formula  symmetry  case  functional  remark  result
trigonal WSeTe  P-3m1  ultrathin sheet, layer count 2  rev-vdW-DF2  -  mean nearest-neighbor separation 2.615 Å; geometric thickness (center to center of the outermost atoms) 10.16 Å; mean layer spacing 6.572 Å
(100) orthorhombic Fe-Co-Ni compound FeCoNi surface  Imm2  film thickness 6.2 Å  RPBE  -  near-Fermi-level density of states (DOS, window half-width ≈ 0.2 eV) 1.147 states/eV per atom; spin polarization near the Fermi level -75.65 %; max. atomic spin moment m_s 3.032 μ_B
orthorhombic ordered W0.5Mo0.5Si2  Cmmm  neutral Si vacancy (next to 3 Mo, 5 Si and 2 W), 48-atom supercell, referenced to the pure elements  GGA-PBE  doubtful: it includes the strain energy of another functional's geometry  formation energy 2.45 eV
orthorhombic In3AlNP3  Amm2  -  GGA-PBE  -  mean atomic volume 22.2 Å³ per atom
tetragonal tungsten titanium oxide (WTiO4)  I-4m2  (100) surface plane, film thickness 7.8 Å  GGA-PBE  doubtful  near-Fermi-level density of states (DOS, window half-width ≈ 0.2 eV) 0.125 states/eV per atom
Sb2Se2Te  R3m  neutral Sb vacancy (next to 6 Se), 35-atom cell, from the pure elements  rev-vdW-DF2  -  formation energy 1.94 eV
Cd2AsI  P3m1  sheet, 1 layer  r2SCAN+D3(BJ)  doubtful  electron affinity χ 3.70 eV
monoclinic yttrium scandium indium nitride (YSc3InN5)  Cm  neutral N vacancy (next to 1 In and 5 Sc), 30-atom supercell, referenced to the pure elements  LAK  doubtful: it includes the strain energy of another functional's geometry  formation energy 3.73 eV
Fe3CoB4  Amm2  -  GGA-PBE  -  near-Fermi-level density of states (DOS, window half-width ≈ 0.4 eV) 0.702 states/eV per atom; spin polarization near the Fermi level -42.20 %; max. atomic spin moment m_s 1.170 μ_B
LuNi2B2C  I4/mmm  -  DFT-LDA  -  near-Fermi-level density of states (DOS, window half-width ≈ 0.2 eV) 0.473 states/eV per atom
rhombohedral MoSeTe  R3m  ultrathin sheet, layer count 3  PBE+rVV10L  -  theoretical electronic band gap 0.30 eV
monoclinic TaAsO5  C2/c  -  GGA-PBE  -  formation energy per atom -1.90 eV per atom
orthorhombic mercury gallium vanadium oxide (Hg4GaVO8)  F222  -  GGA-PBEsol  -  theoretical widest band gap in the vicinity of the Fermi level 0.831 eV; theoretical gap between the highest occupied and lowest unoccupied levels 0.831 eV
AgCuIn4  I422  neutral Ag vacancy, 24-atom cell, from the pure elements  MACE-MPA-0 (machine-learned potential)  -  formation energy 0.25 eV
monoclinic SnGeSiN4  Pm  Bi incorporated on the Ge sublattice (site 2 of 2), substitution level 1/4  r²SCAN  -  max. atomic spin moment m_s 0.227 μ_B
HfZrTi4N6  P-1  -  GGA-PBEsol  doubtful: it relaxed to a cell whose proportions differ from the given one's by over 8%  near-Fermi-level density of states (DOS, window half-width ≈ 0.4 eV) 0.372 states/eV per atom